First-principles data

We ran r2SCAN+SOC on SnCd2GeBr8 (space group P-1, no. 2) (remark: doubtful: it includes the strain energy of another functional's geometry) and found that its formation energy referenced to the C2/m phases of CdGeBr4 and CdSnBr4 is 3.370 meV/atom.